Simulation summary

CaPdO3 (space group P6322); SevenNet-l3i5 (machine-learned potential); E_f -1.41 eV/atom
Ga₂MoTa₃C₂ (space group P3m1, trigonal); SOGGA; average volume per atom 13.7 Å³/atom
Ga₃PAsSb (space group Imm2, orthorhombic); GGA-PBEsol; E_f -0.23 eV/atom
Co₅Ru (space group P6̄2m, hexagonal); r²SCAN; density of states N(E) averaged over approximately EF ± 0.2 eV 0.925 states/eV per atom; DOS spin polarization near EF -48.80 %; maximum spin magnetic moment on a single atom 1.933 Bohr magnetons